{"formula": "DyKS2", "sg": "R-3m, no. 166", "case": "P incorporated on the S sublattice, at the chemical potential limit most favorable to the defect", "xc": "r²SCAN+rVV10 with HSE06 band edges", "defect formation energy at the valence band maximum (q = +3) [eV]": 0.00, "defect formation energy at the valence band maximum (q = +2) [eV]": 0.41, "defect formation energy at the valence band maximum (q = +1) [eV]": 0.98, "defect formation energy at the valence band maximum (q = 0) [eV]": 1.63, "defect formation energy at the valence band maximum (q = -1) [eV]": 2.92}
{"formula": "zirconium pyrophosphate (ZrP2O7)", "sg": "Pnnm, no. 58", "case": "Ta incorporated on the Zr sublattice, at the chemical potential limit most favorable to the defect", "xc": "r²SCAN with HSE06 band edges", "remark": "further charges may be stable; The perfect crystal gains by a distortion that a defect or a carrier set off in another calculation, so it is probably unstable at 0 K, and these numbers are for the undistorted form", "defect formation energy at the valence band maximum (q = +1) [eV]": -3.19, "defect formation energy at the valence band maximum (q = 0) [eV]": 1.56}
{"formula": "wurtzite zinc sulphide", "case": "Li incorporated on the Zn sublattice, at the chemical potential limit most favorable to the defect", "xc": "r²SCAN with HSE06 band edges", "remark": "further charges may be stable", "defect formation energy at the valence band maximum (q = +1) [eV]": 1.34, "defect formation energy at the valence band maximum (q = 0) [eV]": 1.32, "defect formation energy at the valence band maximum (q = -1) [eV]": 1.51}
{"formula": "CdGe2P4Zn", "sg": "I-4, no. 82", "case": "Li incorporated on the Zn sublattice, at the chemical potential limit most favorable to the defect", "xc": "r²SCAN with HSE06 band edges", "defect formation energy at the valence band maximum (q = 0) [eV]": 1.07, "defect formation energy at the valence band maximum (q = -1) [eV]": 1.10}
{"formula": "Ta2RuPtSn2", "sg": "I-42d", "case": "Pt vacancy, in the growth that favours it most", "xc": "r²SCAN with HSE06 band edges", "remark": "further charges may be stable", "defect formation energy at the valence band maximum (q = +2) [eV]": 3.12, "defect formation energy at the valence band maximum (q = 0) [eV]": 2.74, "defect formation energy at the valence band maximum (q = -3) [eV]": 7.21, "defect formation energy at the valence band maximum (q = -4) [eV]": 8.95}
{"formula": "Ca6HfO8", "sg": "Fm-3m", "case": "La on Ca's site, in the growth that favours it most", "xc": "r²SCAN with HSE06 band edges", "remark": "further charges may be stable", "defect formation energy at the valence band maximum (q = +1) [eV]": -3.74, "defect formation energy at the valence band maximum (q = -1) [eV]": 7.27}
{"formula": "ordered Mg0.25Zn0.75S", "sg": "I-42m, no. 121", "case": "Al incorporated on the Zn sublattice, 2b lattice site, (x, y, z) = (0, 0, 0.5), growth limit where this defect forms most easily", "xc": "r²SCAN with HSE06 band edges", "defect formation energy at the valence band maximum (q = +1) [eV]": -2.25, "defect formation energy at the valence band maximum (q = 0) [eV]": 1.32, "defect formation energy at the valence band maximum (q = -1) [eV]": 5.04}
{"formula": "BiIn2Se4", "sg": "P4/nnc, no. 126", "case": "Cl incorporated on the Se sublattice, at the chemical potential limit most favorable to the defect", "xc": "r²SCAN+rVV10 with HSE06 band edges", "remark": "further charges may be stable", "defect formation energy at the valence band maximum (q = +1) [eV]": -0.51, "defect formation energy at the valence band maximum (q = -1) [eV]": 2.90}
{"formula": "LaZnSbO", "sg": "P4/nmm", "case": "O on Sb's site, in the growth that favours it most", "xc": "r²SCAN with HSE06 band edges", "defect formation energy at the valence band maximum (q = +1) [eV]": 1.81, "defect formation energy at the valence band maximum (q = 0) [eV]": 1.66, "defect formation energy at the valence band maximum (q = -1) [eV]": 1.67, "defect formation energy at the valence band maximum (q = -2) [eV]": 2.51, "defect formation energy at the valence band maximum (q = -3) [eV]": 3.11}
{"formula": "half-Heusler ScAuSn", "sg": "F-43m", "case": "interstitial Sn, in the growth that favours it most", "xc": "r²SCAN with HSE06 band edges", "remark": "further charges may be stable", "defect formation energy at the valence band maximum (q = +2) [eV]": 3.24, "defect formation energy at the valence band maximum (q = +1) [eV]": 3.37}
{"formula": "WZ aluminum arsenide", "case": "Ti incorporated on the Al sublattice, at the chemical potential limit most favorable to the defect", "xc": "r²SCAN with HSE06 band edges", "defect formation energy at the valence band maximum (q = +1) [eV]": 0.82, "defect formation energy at the valence band maximum (q = 0) [eV]": 1.72, "defect formation energy at the valence band maximum (q = -1) [eV]": 3.42, "defect formation energy at the valence band maximum (q = -2) [eV]": 6.43}
{"formula": "Ca4GeN4", "sg": "P21/c, no. 14", "case": "N on the Ge site, at the chemical potential limit most favorable to the defect", "xc": "r²SCAN with HSE06 band edges", "defect formation energy at the valence band maximum (q = +1) [eV]": 2.69, "defect formation energy at the valence band maximum (q = -1) [eV]": 5.99, "defect formation energy at the valence band maximum (q = -2) [eV]": 8.30, "defect formation energy at the valence band maximum (q = -3) [eV]": 11.21}